First-principles data

HSE06 hybrid DFT gives a Sc-on-In substitution in ordered In0.25Al0.75N [Cmmm, No. 65] (1 out of 4) (remark: doubtful: it includes the strain energy of another functional's geometry) an energy of substitution of -5.31 eV.
DFT (PBEsol) predicts that a Lu-on-Sc substitution in BaScAu intermetallic [P4/nmm, No. 129] (1 out of 8) has an energy of substitution of -0.02 eV.
DFT (PBEsol) gives a C-on-B substitution in iron boride (Fe7B3) [P6_3mc, No. 186] (1 out of 12) an energy of substitution of 0.81 eV.
optB88-vdW predicts that a S-on-Se substitution (next to 2 Pt and 1 Sn) in tin platinum selenide (SnPtSe4) [C2/m, No. 12] (1 out of 24) (remark: doubtful: the reference from which the result counts may be unsound) has an energy of substitution of -0.19 eV.
PET-MAD-S 1.6 (machine-learned potential) predicts that a Bi-on-Te substitution (next to 2 Cd and 2 Hg) in Cd4HgS3Te2 [Cm, No. 8] (1 out of 6) has an energy of substitution of 1.50 eV.
r2SCAN meta-GGA gives a Cd-on-Zn substitution in copper zinc rhodium oxide (CuZnRhO4) [Imma, No. 74] (1 out of 4) an energy of substitution of 0.92 eV.
DFT (PBEsol) gives an O-on-C substitution in molybdenum aluminum carbide (Mo3Al2C) [P4_132, No. 213] (1 out of 4) an energy of substitution of -1.46 eV.
PET-OMAD-S (machine-learned potential) predicts that a Hg-on-Tl substitution in rubidium thallium indium iodide (RbTlIn2I4) [P2/m, No. 10] (1 out of 4) has an energy of substitution of 0.79 eV.
HSE06 hybrid DFT gives a Cu-on-Pt substitution in orthorhombic PtSi [Pnma, No. 62] (1 out of 16) an energy of substitution of 1.88 eV.
HSE06 hybrid DFT gives a Sb-on-S substitution (site 3 of 3) in rubidium silver sulfide (Rb2Ag4S3) [C2/m, No. 12] (1 out of 12) (remark: doubtful: it includes the strain energy of another functional's geometry) an energy of substitution of 1.96 eV.
vdW-DF2 gives an In-on-Cd substitution in cadmium fluoride (CdF2) [P4_2/mnm, No. 136] (1 out of 8) (remark: doubtful: it includes the strain energy of another functional's geometry) an energy of substitution of 0.31 eV.
rVV10 gives N substituting for C in Y2CI2 [R-3m] (1 in 7) an energy of substitution of -2.23 eV.
HSE06 hybrid DFT gives a Hf-on-Ta substitution in TiTa2 intermetallic [I4/mmm, No. 139] (1 out of 18) (remark: doubtful: it includes the strain energy of another functional's geometry) an energy of substitution of 0.06 eV.
MACE-MPA-0+D3(BJ) (machine-learned potential) gives a Bi-on-Si substitution (site 1 of 2) in SiSe2 [P2_1/c, No. 14] (1 out of 8) an energy of substitution of 1.12 eV.
DFT-LDA gives a Sc-on-Ca substitution (next to 12 Au and 2 Ca) in Ca2Au3Bi intermetallic [P6/mmm, No. 191] (1 out of 12) (remark: doubtful: it includes the strain energy of another functional's geometry) an energy of substitution of -0.01 eV.
r2SCAN+SOC predicts that a Lu-on-Sc substitution in Sc2PdAu intermetallic [P4/mmm, No. 123] (1 out of 16) (remark: doubtful: it includes the strain energy of another functional's geometry) has an energy of substitution of -0.03 eV.
MACE-MPA-0 (machine-learned potential) gives a H-on-O substitution (site 4 of 5) in strontium tantalum oxide (Sr2Ta2O7) [Cmcm, No. 63] (1 out of 28) an energy of substitution of 4.65 eV.
r2SCAN+D3(BJ)-ATM gives a Sn-on-In substitution in LaPd6In intermetallic [P4/mmm, No. 123] (1 out of 4) an energy of substitution of -0.18 eV.
PET-OMAD-S (machine-learned potential) gives a Cu-on-Ag substitution in Mg2La3Ag intermetallic [P4/mmm, No. 123] (1 out of 4) an energy of substitution of 0.33 eV.
HSE06+D3(BJ) gives a Sb-on-S substitution (site 2 of 3) in platinum tantalum sulfide (PtTa2S6) [C2/m, No. 12] (1 out of 18) an energy of substitution of 2.44 eV.
DFT-LDA gives a Te-on-Se substitution in Ag2Bi2O2SSe [P4mm, No. 99] (1 out of 4) (remark: doubtful: it includes the strain energy of another functional's geometry) an energy of substitution of 0.43 eV.
HSE06 hybrid DFT predicts that a Cr-on-vanadium substitution in vanadium cadmium chloride (V2CdCl6) [C2/m, No. 12] (1 out of 6) (remark: not the ground state; doubtful: it includes the strain energy of another functional's geometry) has an energy of substitution of 1.39 eV.
HSE06 hybrid DFT predicts that Cd substituting for Mg in MgPt5As [P4/mmm] (1 in 4) (remark: doubtful: it includes the strain energy of another functional's geometry) has an energy of substitution of 1.78 eV.
r2SCAN+D3(BJ)-ATM gives Mo substituting for Ta in Mg2TaN3 [C2/m] (1 in 6) an energy of substitution of 3.13 eV.
r2SCAN meta-GGA predicts that a Rh-on-Pd substitution in C11b Ti2Pd (1 out of 9) has an energy of substitution of -0.52 eV.
MACE-MPA-0+D3(BJ) (machine-learned potential) predicts that a S-on-P substitution in Cd3PCl3 [Pm, No. 6] (1 out of 4) has an energy of substitution of -0.83 eV.
rVV10 predicts that a Sb-on-Se substitution (site 4 of 5) in Mo3VS3Se5 [P3m1, No. 156] (1 out of 15) has an energy of substitution of 1.90 eV.
r2SCAN+D3(BJ)-ATM predicts that an As-on-vanadium substitution in inverse trirutile WV2O6 (1 out of 8) (remark: doubtful: it includes the strain energy of another functional's geometry) has an energy of substitution of 4.70 eV.
r2SCAN meta-GGA predicts that a Sb-on-Al substitution in aluminum nitride (AlN) [Fm-3m, No. 225] (1 out of 27) has an energy of substitution of 9.89 eV.
r2SCAN meta-GGA gives an In-on-Sb substitution in palladium platinum antimonide (PdPt2Sb2) [R-3m, No. 166] (1 out of 14) an energy of substitution of 0.07 eV.
MS1 gives S substituting for P (site 1 of 2) in Sc4P3Te [P63/mmc] (1 in 18) (remark: doubtful: it includes the strain energy of another functional's geometry) an energy of substitution of -0.94 eV.
r2SCAN meta-GGA predicts that Hg substituting for Ag (5-fold site) in Ag2HPO4 [P3112] (1 in 6) has an energy of substitution of 0.61 eV.